First-principles data

Crystal & Symmetry & System & Functional & Result \\
\hline
Ga4BAs5 & I-4m2 & +2% uniaxial strain along [100], other dimensions held & r2SCAN+D4 & elastic strain energy 4.030 meV per atom; σ (uniaxial, tension positive) 3.075 GPa \\
4H-SiC & - & +1.5% shear strain between [0001] and [1-100] & PET-OMat-S (machine-learned potential) & elastic strain energy 1.136 meV per atom; shearing stress 2.331 GPa \\
β-Si3N4 & P63/m & +3.38% shear strain between [0001] and [11-20] & PBEsol & elastic strain energy 3.601 meV per atom; shearing stress 3.259 GPa \\
MgZnSSe & R3m & -1.5% biaxial strain in the (10-10) plane & CHGNet 0.3.0 (machine-learned potential) & elastic strain energy 1.991 meV per atom; average in-plane normal stress (+ tensile, − compressive) -0.788 GPa \\
alpha-As2Te3 & C2/m & +2% biaxial strain in the (001) plane & PET-MAD-S 1.6+D3(BJ) (machine-learned potential) & elastic strain energy 2.904 meV per atom; average in-plane normal stress (+ tensile, − compressive) 0.753 GPa \\
Ba3Lu4O9 & No. 146 & +0.75% uniaxial strain along [1-100] & r²SCAN & elastic strain energy 0.471 meV per atom; σ (uniaxial, tension positive) 1.247 GPa \\
Cs2PtF4Cl2 & No. 139 & +1% uniaxial strain along [001] & r²SCAN & elastic strain energy 0.119 meV per atom; σ (uniaxial, tension positive) 0.166 GPa \\
9R-BaRuO3 & - & +0.8% uniaxial strain along [0001] & HSE12s+SOC & elastic strain energy 0.593 meV per atom; σ (uniaxial, tension positive) 1.775 GPa \\
ScInAl2N4 & No. 10 & +1% biaxial strain in the (001) plane & OFR2 & elastic strain energy 3.119 meV per atom; average in-plane normal stress (+ tensile, − compressive) 5.133 GPa \\
ordered Sc0.75Al0.25N & No. 221 & -2.25% uniaxial strain along [001] & PET-OMAD-S (machine-learned potential) & elastic strain energy 6.836 meV per atom; σ (uniaxial, tension positive) -9.557 GPa \\
MgHfN2 & No. 166 & -0.5% uniaxial strain along [0001] & r²SCAN & elastic strain energy 0.352 meV per atom; σ (uniaxial, tension positive) -1.892 GPa \\
AlNbO4 & No. 65 & +2% biaxial strain in the (100) plane, other dimensions held & TM & elastic strain energy 14.36 meV per atom; average in-plane normal stress (+ tensile, − compressive) 11.07 GPa \\
La4Pd2Zn2BC & I4/mmm & +1.2% uniaxial strain along [100] & PET-MAD-S 1.6 (machine-learned potential) & elastic strain energy 0.480 meV per atom; σ (uniaxial, tension positive) 0.503 GPa \\
C & No. 227 & -3% biaxial strain in the (110) plane & GFN1-xTB (tight binding) & elastic strain energy 45.67 meV per atom; average in-plane normal stress (+ tensile, − compressive) -45.97 GPa \\
chalcopyrite AgInSe2 & No. 122 & -1.5% uniaxial strain along [110] & PBEsol & elastic strain energy 0.824 meV per atom; σ (uniaxial, tension positive) -0.639 GPa \\
BaZnO2 & No. 63 & -1.5% biaxial strain in the (001) plane, other dimensions held & PET-OMAD-S (machine-learned potential) & elastic strain energy 5.859 meV per atom; average in-plane normal stress (+ tensile, − compressive) -4.278 GPa \\
hexagonal diamond Si & - & +1.5% biaxial strain in the (0001) plane, other dimensions held & EDIP (force field) & elastic strain energy 7.008 meV per atom; average in-plane normal stress (+ tensile, − compressive) 3.678 GPa \\
MgCdSe2 & R3m & -2.4% uniaxial strain along [0001] & r²SCAN & elastic strain energy 3.150 meV per atom; σ (uniaxial, tension positive) -1.447 GPa \\
BaAl2O4 & P6322 & +1.5% uniaxial strain along [1-100], other dimensions held & rigid-ion Morse (force field) & elastic strain energy 1.233 meV per atom; σ (uniaxial, tension positive) 1.794 GPa \\
B1 PbSe & - & -1.2% biaxial strain in the (110) plane & GFN1-xTB (tight binding) & elastic strain energy 4.239 meV per atom; average in-plane normal stress (+ tensile, − compressive) -2.232 GPa \\
Al4PAs2Sb & R3m & +1% uniaxial strain along [0001] & GFN1-xTB (tight binding) & elastic strain energy 0.695 meV per atom; σ (uniaxial, tension positive) 1.016 GPa \\
ZnAl4Sb4S & No. 160 & +3.38% shear strain between [0001] and [1-100] & r²SCAN & elastic strain energy 2.644 meV per atom; shearing stress 0.894 GPa \\
SrPdO3 & No. 12 & +2% biaxial strain in the (010) plane & r²SCAN & elastic strain energy 7.469 meV per atom; average in-plane normal stress (+ tensile, − compressive) 4.286 GPa \\
delafossite LaCuO2 & R-3m & +1.2% biaxial strain in the (0001) plane & PBEsol+U & elastic strain energy 2.573 meV per atom; average in-plane normal stress (+ tensile, − compressive) 2.071 GPa \\